1. Zr<sub>3</sub>LaN<sub>4</sub> (Pm-3m): r²SCAN net magnetization 0.00 μB per atom